Calculated properties

Compound, System, Theory, Remark, Result
bare RuO2(110), "ordered monolayer of the sulfonic acid C12H26O3S (R-SO3H → RSO3* + H*, R = dodecyl, H* on a surface anion), 5.1 molecules per nm², 2 per cell", BEEF-vdW on rev-vdW-DF2 geometries, "this kind of calculation missed its lab check; r2SCAN+rVV10's magnetism here may be an artefact; such changes were mostly too negative; not every molecule is bonded to the surface; protons moved, so the layer isn't quite the equation's product; without spin, though the layer may be magnetic", ΔΦ -0.90 eV
4H-SiC(0001) slab whose top Si atoms each carry one OH, "ordered monolayer of the silanetriol C2H8O3Si (O-H* + R-Si(OH)3 → O-Si(OH)2R* + H2O, R = ethyl), molecules packed at 4.88 per nm², 2 to a cell", r2SCAN+rVV10 on rev-vdW-DF2 geometries, "this kind of calculation missed its lab check; on the hexagonally stacked one of this polytype's two terraces; such changes were mostly too negative; the silanes aren't cross-linked; the uncoated slab has two close forms, which differ in work function", "work function shift ΔΦ on coating (vacuum-level step, excluding band bending) -0.13 eV"
bare Au(111), "ordered monolayer of the sulfonic acid C10H5F17O3S (R-SO3H → RSO3* + ½ H2, R = 1H,1H,2H,2H-perfluorodecyl), 3.43 molecules per nm², 1 per cell", r2SCAN+rVV10 on rev-vdW-DF2 geometries, this kind of calculation missed its lab check; such changes were mostly too negative; without the herringbone reconstruction, ΔΦ 1.42 eV
clean TiO2 anatase (101), "ordered monolayer of the phosphonic acid C6H6F9O3P (R-PO(OH)2 → RPO3H* + H*, R = 1H,1H,2H,2H-perfluorohexyl, H* on a surface anion), molecules packed at 2.58 per nm², 1 to a cell", BEEF-vdW on rev-vdW-DF2 geometries, this kind of calculation missed its lab check; such changes were mostly too negative, "work function shift ΔΦ on coating (vacuum-level step, excluding band bending) 0.05 eV"
clean Al(111) single-crystal surface, "ordered monolayer of the phosphonic acid C11H26NO3P (R-PO(OH)2 → RPO3H* + ½ H2, R = 11-aminoundecyl), molecules packed at 4.15 per nm², 2 to a cell", rev-vdW-DF2, this kind of calculation missed its lab check; such changes were mostly too negative; a thicker slab binds a little more weakly, ΔΦ -2.12 eV
bare (100)-oriented TiC surface, "ordered monolayer of the thiol C8H18S (R-SH → RS* + ½ H2, R = octyl), molecules packed at 4.29 per nm², 2 to a cell", r2SCAN+rVV10 on rev-vdW-DF2 geometries, this kind of calculation missed its lab check; such changes were mostly too negative, ΔΦ -0.81 eV
bare Cu2O(111), "ordered monolayer of the sulfonic acid C6H6O3S (R-SO3H → RSO3* + H*, R = phenyl, H* on a surface anion), 4.84 molecules per nm², 3 per cell", rev-vdW-DF2, "this kind of calculation missed its lab check; such changes were mostly too negative; a non-stoichiometric surface may be more stable; not every molecule is bonded to the surface; protons moved, so the layer isn't quite the equation's product; includes a rearrangement of the surface", "work function shift ΔΦ on coating (vacuum-level step, excluding band bending) 0.34 eV"
bare monoclinic WO3(001), "ordered monolayer of the carboxylic acid C12H25NO2 (R-COOH → RCOO* + H*, R = 11-aminoundecyl, H* on a surface anion), 3.69 molecules per nm², 2 per cell", r2SCAN+rVV10 on rev-vdW-DF2 geometries, "this kind of calculation missed its lab check; such changes were mostly too negative; protons moved, so the layer isn't quite the equation's product", "work function shift ΔΦ on coating (vacuum-level step, excluding band bending) -1.88 eV"